Sr6MnN5 [P63/mcm] was studied in r2SCAN, where its hole mass (in the ab plane) equals 47 m_e and its hole mass (along c) equals 19 m_e.
plumboselite (Pb3O2(SeO3)) was studied in r²SCAN+rVV10, where its hole mass (along b) equals 0.97 m_e, its hole mass (along a) equals 2.8 m_e and its hole mass (along c) equals 7.2 m_e.
C10H12IN5O3 [P2_1, no. 4] was studied in r²SCAN+rVV10, where its hole mass (along b) equals 3.7 m_e and its hole mass (along c) equals 3.7 m_e.
Within r²SCAN+rVV10, RbInThCl6 [P-31c, no. 163] is found to have a hole mass (in the ab plane) of 1.2 m_e and a hole mass (along c) of 1.3 m_e.
Within r2SCAN, SrBiPuO6 [P-31c, no. 163] is found to have a hole mass (in the ab plane) of 3.8 m_e and a hole mass (along c) of 10 m_e.
NaP5 [Pnma, no. 62] was studied in r2SCAN, where its hole mass (along a) equals 0.55 m_e, its hole mass (along b) equals 0.66 m_e and its hole mass (along c) equals 0.79 m_e.
Rb3H3As2O8 [P1, no. 1] was studied in r2SCAN, where its hole mass (at 9° from [1−10]) equals 8.0 m_e and its hole mass (at 10° from [110]) equals 24 m_e.
BaCrSn2F8 [P-1, no. 2] was studied in r²SCAN+U+rVV10, where its hole mass (along b) equals 2.8 m_e and its hole mass (at 17° from c) equals 43 m_e.
BiNiUO6 [P-3] was studied in r²SCAN+U, where its hole mass (in the ab plane) equals 1.9 m_e.
C3H6N14O2 [P-1, no. 2] was studied in r²SCAN+rVV10, where its hole mass (at 11° from a) equals 3.6 m_e and its hole mass (at 11° from the normal to the ac plane) equals 12 m_e.
Within r²SCAN+rVV10, C5H5CdCl3N4 [P21/c] is found to have a hole mass (along c) of 3.5 m_e and a hole mass (along b) of 7.3 m_e.
Li2CuRuF8 [Cmmm] was studied in r2SCAN, where its hole mass (along c) equals 1.5 m_e.
Within r2SCAN, Ca3Mg5Si8O24 [P1, no. 1] is found to have a hole mass (at 7° from a) of 3.7 m_e and a hole mass (at 22° from the normal to the ac plane) of 30 m_e.
NaCrP2Se6 [C2] was studied in r²SCAN+rVV10, where its hole mass (along b) equals 1.5 m_e, its hole mass (at 5° from the normal to the bc plane) equals 1.6 m_e and its hole mass (at 5° from c) equals 3.2 m_e.
Within r²SCAN+U+rVV10, KMnBr3 [Pnma] is found to have a hole mass (along a) of 3.1 m_e, a hole mass (along b) of 3.4 m_e and a hole mass (along c) of 9.5 m_e.
Sr3Po2Se [P-3m1, no. 164] was studied in r²SCAN+rVV10, where its hole mass (in the ab plane) equals 0.50 m_e and its hole mass (along c) equals 1.1 m_e.